Calculated properties

regular Ge-Ge bond near the GeO2/Ge(001) interface, 1.1 Å into the Ge from interface 1, total charge 0, reaction: Ge-Ge + HCl → Ge-Cl + H-Ge by RPBE + transition-state theory with a kT/h prefactor (remark: one path at one site in one model; may include a change elsewhere in the stack; an end point may not be fully relaxed; not checked against measurements) -> log10 of the zero-point-corrected forward rate per second (at 125 °C) -7.5, log10 of the zero-point-corrected forward rate per second (at 400 °C) 1.1
dangling bond of N3≡Si• type near the Si3N4 interface with both polar faces of Al0.25Ga0.75N, 1.0 Å into the amorphous Si3N4 from interface 2, the N face, (000-1), of Al0.25Ga0.75N against Si3N4, total charge 0, reaction: Si-H + H′2 → Si-H′ + HH′ by r2SCAN + transition-state theory with a kT/h prefactor (remark: one path at one site in one model; not checked against measurements) -> log10 of the zero-point-corrected forward rate per second (at 125 °C) -8.3, log10 of the zero-point-corrected forward rate per second (at 400 °C) 0.6, log10 of the zero-point-corrected reverse rate per second (at 125 °C) -17.6, log10 of the zero-point-corrected reverse rate per second (at 400 °C) -4.9
dangling bond of N3≡Ga• type near the SiO2 interface with both polar faces of Al0.25Ga0.75N, 0.6 Å into the Al0.25Ga0.75N from interface 1, the metal face, (0001), of Al0.25Ga0.75N against SiO2, total charge 0, reaction: among the atoms of Ga• + H2O, a step that breaks Ga-O and O-H and forms Al-O, Ga-H, Ga-O and Ga-O by HSE06 + transition-state theory with a kT/h prefactor (remark: one path at one site in one model; a more direct path may be much lower; an end point may not be fully relaxed; may include a change elsewhere in the stack; more than one step, with one saddle converged; the reactants have a lower arrangement; not checked against measurements) -> log10 of the zero-point-corrected forward rate per second (at 125 °C) -7.5, log10 of the zero-point-corrected forward rate per second (at 400 °C) 1.1
a C dangling bond (backed by three Si) near the interface of SiO2 on the polar faces of 4H-SiC, 0.8 Å into the 4H-SiC from interface 2, the C face, (000-1), of 4H-SiC against SiO2, total charge -1, reaction: C-H → bare C + H in a nearby bond by r2SCAN + transition-state theory with a kT/h prefactor (remark: one path at one site in one model; the bonds that change differ from those named; the same calculation in HSE06 missed its lab check) -> log10 of the zero-point-corrected forward rate per second (at 125 °C) -21.1, log10 of the zero-point-corrected forward rate per second (at 400 °C) -7.0, log10 of the zero-point-corrected reverse rate per second (at 125 °C) -11.5, log10 of the zero-point-corrected reverse rate per second (at 400 °C) -1.3
a regular Si-Si bond near the interface of SiO2 on Si0.5Ge0.5(001) strained to Si, 1.6 Å into the Si0.5Ge0.5 from interface 1, total charge 0, reaction: Si-Si + HCl → Si-Cl + H-Si by r2SCAN + transition-state theory with a kT/h prefactor (remark: one path at one site in one model; more than one step, with one saddle converged; not checked against measurements) -> log10 of the zero-point-corrected forward rate per second (at 125 °C) -2.9, log10 of the zero-point-corrected forward rate per second (at 400 °C) 3.8, log10 of the zero-point-corrected reverse rate per second (at 125 °C) 3.6, log10 of the zero-point-corrected reverse rate per second (at 400 °C) 7.7
an As dangling bond (backed by one Al, one Ga and one In) near the interface of Al2O3 on As-terminated In0.5Ga0.5As(001), 1.1 Å into the In0.5Ga0.5As from interface 1, the upper As-terminated (001) face of In0.5Ga0.5As against Al2O3, total charge 0, reaction: As-H + H′2 → As-H′ + HH′ by HISS + transition-state theory with a kT/h prefactor (remark: one path at one site in one model; an end point may not be fully relaxed; more than one step, with one saddle converged; not checked against measurements) -> log10 of the zero-point-corrected forward rate per second (at 125 °C) 1.2, log10 of the zero-point-corrected forward rate per second (at 400 °C) 6.2, log10 of the zero-point-corrected reverse rate per second (at 125 °C) 1.2, log10 of the zero-point-corrected reverse rate per second (at 400 °C) 6.2
Si dangling bond with mixed back-bonding (two O, one Si) near SiO2-covered Si(111), 1.4 Å into the amorphous SiO2 from interface 1, total charge 0, reaction: Si-H + HF → Si-F + H2 by HSE06 + transition-state theory with a kT/h prefactor (remark: one path at one site in one model; an end point may not be fully relaxed; not checked against measurements) -> log10 of the zero-point-corrected forward rate per second (at 125 °C) 1.0, log10 of the zero-point-corrected forward rate per second (at 400 °C) 6.1
O vacancy near the interface of amorphous SiO2 on single-layer MoS2, 8.0 Å into the amorphous SiO2 from interface 1, total charge +1, reaction: Si-H-Si → Si-Si + H on a nearby anion by r2SCAN+rVV10 + transition-state theory with a kT/h prefactor (remark: one path at one site in one model; may include a change elsewhere in the stack; not checked against measurements) -> log10 of the zero-point-corrected forward rate per second (at 125 °C) -16.1, log10 of the zero-point-corrected forward rate per second (at 400 °C) -4.0